## gaseous Pd(O2CH), name: (formato)palladium
binary-encounter-Bethe (BEB) theory on G0W0 levels//ωB97X-D3(BJ) results
remark: not checked against measurements
total electron ionization cross section at 70 eV: 11.9 Å²
total electron ionization cross section at 100 eV: 12.0 Å²
total electron ionization cross section at 200 eV: 10.1 Å²
total electron ionization cross section at 500 eV: 6.32 Å²
total electron ionization cross section at 1000 eV: 3.92 Å²

## gaseous Ge(allyl)2, name: bis(allyl)germanium
binary-encounter-Bethe (BEB) theory on G0W0 levels//ωB97X-D3(BJ) results
remark: not checked against measurements
total electron ionization cross section at 70 eV: 20.6 Å²
total electron ionization cross section at 100 eV: 19.6 Å²
total electron ionization cross section at 200 eV: 15.0 Å²
total electron ionization cross section at 500 eV: 8.58 Å²
total electron ionization cross section at 1000 eV: 5.15 Å²

## gaseous InH3(py), name: trihydrido(pyridine)indium
binary-encounter-Bethe (BEB) theory on G0W0 levels//ωB97X-D3(BJ) results
remark: not checked against measurements
total electron ionization cross section at 70 eV: 18.7 Å²
total electron ionization cross section at 100 eV: 18.2 Å²
total electron ionization cross section at 200 eV: 14.6 Å²
total electron ionization cross section at 500 eV: 8.72 Å²
total electron ionization cross section at 1000 eV: 5.35 Å²

## gaseous P(NH2)(OtBu)2, name: aminobis(tert-butoxy)phosphine
binary-encounter-Bethe (BEB) theory on G0W0 levels//ωB97X-D3(BJ) results
remark: not checked against measurements
total electron ionization cross section at 70 eV: 33.1 Å²
total electron ionization cross section at 100 eV: 32.4 Å²
total electron ionization cross section at 200 eV: 25.8 Å²
total electron ionization cross section at 500 eV: 15.2 Å²
total electron ionization cross section at 1000 eV: 9.21 Å²